Simulation summary

r²SCAN gives In4PAsSb2 in P-42m, No. 111 a GH of 25.91 GPa, a Young's modulus (Voigt–Reuss–Hill average) of 66.57 GPa, an elastic stiffness c11 of 74.55 GPa, an elastic stiffness c12 of 39.98 GPa, an elastic stiffness c13 of 39.92 GPa and an elastic stiffness c33 of 75.49 GPa.
PET-MAD-S 1.6 (machine-learned potential) predicts that SrAu2ZnSn in I-4m2, No. 119 has a GH of 17.69 GPa, a Young's modulus (Voigt–Reuss–Hill average) of 48.94 GPa, an elastic stiffness c11 of 92.58 GPa, an elastic stiffness c12 of 43.77 GPa, an elastic stiffness c13 of 69.07 GPa and an elastic stiffness c33 of 96.06 GPa.
PET-OMAD-S (machine-learned potential) predicts that ZrIrSb in F-43m has a GH of 59.32 GPa, a Young's modulus (Voigt–Reuss–Hill average) of 159.6 GPa, an elastic stiffness c11 of 238.6 GPa, an elastic stiffness c12 of 139.1 GPa, an elastic stiffness c44 of 66.71 GPa and a polycrystalline Poisson's ratio ν (Hill average) of 0.345.
PET-OMat-S (machine-learned potential) predicts that ScRhH6 in R-3m, No. 166 has a GH of 34.37 GPa, a Young's modulus (Voigt–Reuss–Hill average) of 90.15 GPa, an elastic stiffness c11 of 183.7 GPa, an elastic stiffness c12 of 36.87 GPa, an elastic stiffness c13 of 23.61 GPa and an elastic stiffness c33 of 182.1 GPa.
PET-OMat-S+D3(BJ) (machine-learned potential) gives CaZnGeS4 in I-4, No. 82 a GH of 20.36 GPa, a Young's modulus (Voigt–Reuss–Hill average) of 52.28 GPa, an elastic stiffness c11 of 76.50 GPa, an elastic stiffness c12 of 25.64 GPa, an elastic stiffness c13 of 31.54 GPa and an elastic stiffness c33 of 43.85 GPa.
PET-MAD-S 1.6 (machine-learned potential) gives Ti2VCu in P42/mmc, No. 131 a GH of 56.25 GPa, a Young's modulus (Voigt–Reuss–Hill average) of 145.7 GPa, an elastic stiffness c11 of 198.6 GPa, an elastic stiffness c12 of 60.55 GPa, an elastic stiffness c13 of 82.35 GPa and an elastic stiffness c33 of 223.6 GPa.
GGA-PBEsol gives CsRbLi2Hg2Se4 in Cmm2, No. 35 a GH of 9.00 GPa, a Young's modulus (Voigt–Reuss–Hill average) of 23.28 GPa, a polycrystalline Poisson's ratio ν (Hill average) of 0.294, a polycrystalline longitudinal sound velocity of 2.364 km/s and a transverse sound velocity vt of the polycrystalline aggregate of 1.278 km/s.
GFN1-xTB (tight binding) predicts that InGa4AlP6 in P3m1, No. 156 has a GH of 36.78 GPa, a Young's modulus (Voigt–Reuss–Hill average) of 94.05 GPa, an elastic stiffness c11 of 124.7 GPa, an elastic stiffness c12 of 45.57 GPa, an elastic stiffness c13 of 39.55 GPa and an elastic stiffness c33 of 138.1 GPa.
MACE-MPA-0 (machine-learned potential) predicts that Sr3Ti2HfO9 in P-3m1, No. 164 has a GH of 100.7 GPa, a Young's modulus (Voigt–Reuss–Hill average) of 251.6 GPa, an elastic stiffness c11 of 303.2 GPa, an elastic stiffness c12 of 102.1 GPa, an elastic stiffness c13 of 103.2 GPa and an elastic stiffness c33 of 281.7 GPa.
GGA-PBEsol gives CdScGaSe2Te2 in C2, No. 5 a GH of 9.23 GPa, a Young's modulus (Voigt–Reuss–Hill average) of 24.71 GPa, a polycrystalline Poisson's ratio ν (Hill average) of 0.339, a polycrystalline longitudinal sound velocity of 2.760 km/s and a transverse sound velocity vt of the polycrystalline aggregate of 1.363 km/s.
PET-OMat-S (machine-learned potential) predicts that Ti2Ni3Pd3 in C222, No. 21 has a GH of 76.28 GPa, a Young's modulus (Voigt–Reuss–Hill average) of 201.0 GPa, a maximum phonon frequency at Γ (simulation cell) of 256.0 cm⁻¹, an energy relative to the composition-weighted average of TiPd3 and TiNi3 in their I4/mmm forms of 33.23 meV/atom, a polycrystalline Poisson's ratio ν (Hill average) of 0.317 and a polycrystalline longitudinal sound velocity of 5.607 km/s.
GGA-PBEsol predicts that CdHg3Zn2S6 in P3m1, No. 156 has a GH of 19.80 GPa, a Young's modulus (Voigt–Reuss–Hill average) of 53.87 GPa, an elastic stiffness c11 of 87.06 GPa, an elastic stiffness c12 of 50.87 GPa and an elastic stiffness c13 of 47.76 GPa.
PET-OMat-S (machine-learned potential) gives ZrTi5Zn2In4 in I4mm, No. 107 a GH of 46.35 GPa, a Young's modulus (Voigt–Reuss–Hill average) of 119.6 GPa, a maximum phonon frequency at Γ (simulation cell) of 248.0 cm⁻¹, an energy relative to the composition-weighted average of Zr3ZnIn2 and Ti3ZnIn2 in their P4/mmm forms of 3.829 meV/atom, a polycrystalline Poisson's ratio ν (Hill average) of 0.290 and a polycrystalline longitudinal sound velocity of 4.778 km/s.
PET-OMat-S (machine-learned potential) predicts that Zn2InNO2 in Cmc21, No. 36 has a GH of 44.95 GPa, a Young's modulus (Voigt–Reuss–Hill average) of 119.9 GPa, a polycrystalline Poisson's ratio ν (Hill average) of 0.334, a polycrystalline longitudinal sound velocity of 5.518 km/s, a transverse sound velocity vt of the polycrystalline aggregate of 2.756 km/s and a Debye temperature derived from elastic moduli of 385.3 K.
MACE-MPA-0 (machine-learned potential) gives Rb2I2BrCl in Cm, No. 8 (m/n superlattice, m = 1, n = 1) a GH of 3.24 GPa, a Young's modulus (Voigt–Reuss–Hill average) of 8.45 GPa, a maximum phonon frequency at Γ (simulation cell) of 195.0 cm⁻¹, a polycrystalline Poisson's ratio ν (Hill average) of 0.303, a polycrystalline longitudinal sound velocity of 1.904 km/s and a transverse sound velocity vt of the polycrystalline aggregate of 1.013 km/s.
PET-MAD-S 1.6+D3(BJ) (machine-learned potential) gives Ba4Cl3FAt4 in I-42m, No. 121 a GH of 8.44 GPa, a Young's modulus (Voigt–Reuss–Hill average) of 22.57 GPa, an elastic stiffness c11 of 37.44 GPa, an elastic stiffness c12 of 11.29 GPa, an elastic stiffness c13 of 20.13 GPa and an elastic stiffness c33 of 31.18 GPa.